orthorhombic Cd1 Cl1 Cs2 I3 (Immm, No. 71); DFT-r2SCAN; volume: 44.1 Å³/atom
CaAg2SnS4 (I-42m); DFT-r2SCAN; volume: 25.6 Å³/atom
monoclinic Gd1 In4 (P21/m, No. 11); MACE-MPA-0 (machine-learned potential); shear modulus (Hill average): 19.12 GPa; Young's modulus (Hill average): 50.07 GPa; Poisson's ratio (Hill average): 0.309; longitudinal speed of sound in a polycrystal: 2.958 km/s; transverse speed of sound in a polycrystal: 1.554 km/s; elastic Debye temperature: 175.0 K
orthorhombic Ir2 Te2 Y7 (Imm2, No. 44), +1% biaxial strain in the (010) plane; DFT-PBEsol; density of states within about 0.4 eV of the Fermi level: 0.817 states/eV per atom; energy relative to the unstrained cell: 1.691 meV/atom; mean in-plane stress, positive in tension: 1.125 GPa
hexagonal Br3 Cs1 Ta1 (P63/mmc, No. 194); mBEEF; calculated band gap: 0.00 eV
monoclinic Al2 As4 N1 Sb5 (Pm, No. 6); v2-sregTM; density of states within about 0.4 eV of the Fermi level: 0.256 states/eV per atom
orthorhombic Co1 Mn1 V6 (Cmmm, No. 65); HISS; density of states within about 0.4 eV of the Fermi level: 0.690 states/eV per atom
rhombohedral Bi1 Cd2 O6 Sb1 (R-3, No. 148); evGW@r²SCAN; onset of strong absorption (10 per μm): 4.272 eV; reflectance at 589 nm: 13.26 %; refractive index at 589 nm: 2.146; extinction coefficient at 589 nm: 0.000; refractive index at 193 nm: 2.151; extinction coefficient at 193 nm: 0.927
LaSeF (P63/mmc), +2% biaxial strain in the (0001) plane; PET-OMat-S (machine-learned potential); volume: 21.9 Å³/atom
CaZrSiGeO7 (P1); DFT-PBEsol; formation energy: -2.87 eV/atom
CrNiF6 (R-3); DFT-PBEsol; volume: 11.4 Å³/atom
tetragonal Cu2 F12 Mg1 (P-4m2, No. 115), at 1 GPa; r²SCAN+D3(BJ); calculated band gap: 0.42 eV
S (Pnnm), +1.6% biaxial strain in the (010) plane; r²SCAN+D3(BJ); longest distance from S to its first shell of neighbours: 2.053 Å; strain normal to the (010) plane: -0.546 %
hexagonal Cu3 Ru2 Y1 (P6/mmm, No. 191); PET-OMat-S (machine-learned potential); elastic constant C44: 60.84 GPa; Poisson's ratio (Hill average): 0.347; longitudinal speed of sound in a polycrystal: 4.808 km/s; transverse speed of sound in a polycrystal: 2.330 km/s; elastic Debye temperature: 312.6 K
In2Al6N5As3 (P3m1); DFT-PBEsol; density of states within about 0.4 eV of the Fermi level: 0.171 states/eV per atom
tetragonal ordered Mg0.25Cd0.5Hg0.25S (I-42m, No. 121), +1.6% uniaxial strain along [100]; DFT (LDA); volume: 23.8 Å³/atom
orthorhombic C14H8Se2 (Pbca, No. 61), at 4 GPa; HISS; calculated band gap: 3.04 eV
orthorhombic C1 Co4 O1 (Fdd2, No. 43); PBEsol+DMFT; largest lasting moment of a d shell in the paramagnet: 0.880 μB; largest instantaneous moment of a d shell: 1.657 μB; mass enhancement of the quasiparticles: 2.225
rhombohedral Fe3 Mn3 Pt2 (R-3m, No. 166), at 4.5 GPa; DFT-PBEsol (remark: not the ground state); volume: 12.3 Å³/atom
hexagonal C1 Cd1 F1 O3 Rb1 (P-6m2, No. 187); DFT-r2SCAN; electron effective mass: 0.42 m_e
tetragonal Al1 Ni2 (I4/mmm, No. 139); DFT-r2SCAN; lattice constant a: 2.796 Å; lattice constant c: 8.638 Å; density: 7.100 g/cm³; mean distance to the nearest neighbour: 2.430 Å
trigonal ordered Sn0.5Si0.5O2 (P312, No. 149); rigid-ion Morse (force field); volume: 20.2 Å³/atom
Hg3Cd5S7Se (P3m1), on the lattice of Hg3Zn5S7Se; DFT-PBEsol (remark: doubtful: the gap is so narrow that the bands may be inverted); hole mass (harmonic mean over directions): 0.144 m_e
trigonal ordered LaGaZn0.5Cd0.5 (P-3m1, No. 164); DFT-PBEsol; density of states within about 0.4 eV of the Fermi level: 0.769 states/eV per atom